DFT results

Q: What does r²SCAN give for RhSr₃LiO₆ (R3̄c, rhombohedral)?
A: The calculated band gap is 0.00 eV.

Q: What does HSE give for C₆H₈CoO₄ (C2/c, monoclinic)?
A: The calculated band gap is 4.34 eV.